First-principles data

The recoil ejection of Cl from the surface of H-terminated Si(111) (initially one H per surface Si) with 5.2 H atoms per nm² replaced by Cl (chlorine at the very top of the slab, attached through 1 Cl–Si bond, recoiling perpendicularly outward, 0 K, 1.15 nm² cell) was studied in r²SCAN (remark: Bader's method divides the host's own bonds unreliably), where its average net atomic charge (Bader) per Si atom bonded to it before the recoil is applied equals 0.55 e.